First-principles data

When GaRh$_{4}$Fe$_{3}$ in P4$_{2}$/mmc is calculated with r²SCAN, the shear elastic modulus is 91 GPa and the Young's modulus of elasticity is 239 GPa.